Simulation summary

compound, system, functional, remark, Si 2p binding energy shift with respect to the average in the interior of defect-free silicon [eV]
nitrided SiO2 on Si(001), Si atom (bonded to 1 N at 1.63 Å and 3 O at 1.64 to 1.67 Å; 1.6 Å from the defect's centre; 2.2 Å into the amorphous SiO2 from the interface) at an N dangling bond (backed by two Si) (charge -1; 1.8 Å into the amorphous SiO2 from the interface) in a stack, HSE06 ΔSCF, atoms' shifts narrowly missed their lab check; one small model of the interface; the frozen core made Si's shifts 12% too large in test molecules; includes this model's interface dipole, 1.70